We ran rev-vdW-DF2 on r²SCAN+rVV10 geometries on the reaction Ta-O + H2O → Ta-OH + H-O of one molecule with one Ta-O bond in amorphous Ta2O5 (at one 1.81 Å bond picked as typical, with the attacked Ta bonded to 5 O, and the leaving O to 2 Ta at an angle of 141° to the bond) (remark: the same calculation in r2SCAN+rVV10 missed its lab check on reaction energies; a learned potential made the glass; the search is unsure in glasses with a metal; the attacked bond doesn't fully break) and found that its energy change on reaction, starting from the free gas and the gas-free glass (negative when favoured) is 0.14 eV.
We ran RPBE//rev-vdW-DF2 on the reaction CH3CH2CH3* → CH3CH2CH2* + H* on Si-terminated IrSi(011) (axes b < a < c) (remark: not checked against measurements) and found that its reaction energy at infinite separation of the adsorbed species is -0.20 eV.
We ran rev-vdW-DF2//r²SCAN+rVV10 on the reaction MoCl5 → MoCl5* (between the inhibitors) at a full inhibitor layer of butanal (bound by butanal → C4H7O* + ½ H2; 5.9 per nm²) on clean Mo(110) surface (in-plane cell area 1.54 nm²) (remark: not checked against measurements; the inhibitors move aside, over an unknown barrier) and found that its reaction energy from the separated reactants to the adsorbed products is -1.34 eV.
When SiCl2OC(CH3)(CHC(CH3)(O))(a) fragmentation to SiClOC(CH3)(CHC(CH3)(O))(a) + Cl(a) on (110)-oriented CsCl-type RuSi with Ru and Si in the terminating layer is calculated with RPBE//rev-vdW-DF2 (remark: not checked against measurements), the reaction energy at infinite separation of the adsorbed species is 0.65 eV.
When the reaction HfCp(NMe2)3 → C11H22HfN3* + H* (by C-H scission; HfCp(NMe2)3 = (cyclopentadienyl)tris(dimethylamido)hafnium) at a full inhibitor layer of pivalic acid (bound by tBuCOOH → C5H9O2* + ½ H2; 3.8 per nm²) on bare Ru(0001) (1.57 nm² cell) is calculated with r²SCAN+rVV10 (remark: not checked against measurements; a product has no bond to the surface, and might desorb), the reaction energy from the separated reactants to the adsorbed products is 0.15 eV.
We ran optB88-vdW//r²SCAN+rVV10 on the reaction HfCp(NMe2)3 → C11H22HfN3* + H* (by C-H scission; HfCp(NMe2)3 = (cyclopentadienyl)tris(dimethylamido)hafnium) at a full inhibitor layer of iodoethane (bound by EtI → C2H4* + I* + ½ H2; 2.7 per nm²) on clean W(110) surface (in-plane cell area 1.48 nm²) (remark: not checked against measurements; a product has no bond to the surface, and might desorb; the inhibitors move aside, over an unknown barrier) and found that its reaction energy from the separated reactants to the adsorbed products is -0.45 eV.
When the reaction Si-CH3 + HF → Si-F + CH4 of one molecule with one Si-CH3 bond in methyl-terminated OSG (SiCOH) with Me/Si ≈ 0.67 (Si27C18O45H54 cell) (lowest obtained in a survey of bonds of the same type) is calculated with r²SCAN+rVV10 (remark: this method missed its lab check on reaction energies; the glass is a bond-switching model), the reaction energy ΔE (from the isolated molecule and bare glass, byproduct released as gas, negative if favorable) is -1.73 eV.
We ran r²SCAN+rVV10//rev-vdW-DF2 on the CCCHCHO + O → CCCHCO + OH reaction with all species adsorbed on Cu(111) (remark: not checked against measurements) and found that its reaction energy at infinite separation of the adsorbed species is 0.21 eV.
We ran optB88-vdW//rev-vdW-DF2 on the IrCl3 + Al → IrCl2 + AlCl reaction with all species adsorbed on Ir(111) (remark: this method puts whole depositions too far uphill; a bond is so stretched that an adsorbate may be little more than its pieces) and found that its reaction energy at infinite separation of the adsorbed species is -1.34 eV.
We ran rev-vdW-DF2 on the decomposition of chemisorbed or physisorbed SiHCH2CHCH2 to surface-bound SiCH2CHCH2 and H on Co/Si-terminated CoSi2(110) (remark: not checked against measurements; the surface itself rearranges) and found that its reaction energy at infinite separation of the adsorbed species is 0.18 eV.
When the reaction CH3NH2* → CH3NH* + H* on Si-terminated TaSi2(10-12) is calculated with rev-vdW-DF2 (remark: not checked against measurements), the reaction energy at infinite separation of the adsorbed species is -0.74 eV.
We ran RPBE//rev-vdW-DF2 on the reaction Al(CH3CH(CH2)CH3)3I* + TiI3* → Al(CH3CH(CH2)CH3)2I* + Ti(CH3CH(CH2)CH3)I3* on Al-terminated γ-TiAl(110) (remark: this method puts whole depositions too far uphill) and found that its reaction energy at infinite separation of the adsorbed species is 0.23 eV.
When the reaction Ru(tmm)(CO)3 → C7H5O3Ru* + H* (by C-H scission; Ru(tmm)(CO)3 = tricarbonyl(trimethylenemethane)ruthenium) at a full inhibitor layer of ethanol (bound by EtOH → C2H5O* + ½ H2; 5.4 per nm²), less one molecule per cell, on clean Co(0001) surface (in-plane cell area 1.47 nm²) is calculated with rev-vdW-DF2//r²SCAN+rVV10 (remark: not checked against measurements; the inhibitors move aside, over an unknown barrier; the reference layer relaxed to a lower form), the reaction energy from the separated reactants to the adsorbed products is 0.23 eV.
When the reaction CH3NH* → CH3N* + H* on Ni-terminated δ-Ni2Si(100) (axes b < a < c) is calculated with r²SCAN+rVV10//rev-vdW-DF2 (remark: not checked against measurements), the reaction energy at infinite separation of the adsorbed species is 0.53 eV.
We ran r²SCAN+rVV10 on the reaction BuNH2 → C4H10N* + H* (by C-H scission, with the H going to the surface's N; BuNH2 = butylamine) on bare (100) face of TiN (in-plane cell area 1.16 nm²) (remark: not checked against measurements) and found that its reaction energy from the separated reactants to the adsorbed products is -0.07 eV.
When CHCHCCHC* decomposition to CHCCCHC* + H* on the Si termination of C49-TiSi2(021) in the a < c < b cell setting is calculated with r²SCAN+rVV10//rev-vdW-DF2 (remark: not checked against measurements; the surface itself rearranges), the reaction energy at infinite separation of the adsorbed species is 0.56 eV.